According to r2SCAN, the (1-10) surface of Zr3O3N2 [P-1] has a surface energy of 1.03 J/m².
According to r²SCAN+rVV10, VWTe₄ [No. 31] has a volume of 25.0 Å³ per atom.
According to r2SCAN, Sc₂Mg₇Sn [No. 123] has a volume of 22.7 Å³ per atom.
At the LDA level, Rh4Pt2Be5 [I4mm] shows a shear modulus of 122 GPa and a Young's modulus of 316 GPa.